Calculated properties

LAK on r²SCAN geometries gives an O atom (bonded to 2 Ga and 1 Zn at 1.81 to 2.01 Å) in low-density a-InGaZnO4 (ρ = 5.24 g/cm³) (melt-quench model no. 5, without defects) (remark: such values missed their lab check; a learned potential made the glass) an oxygen-17 quadrupolar coupling C_Q of 4.18 MHz.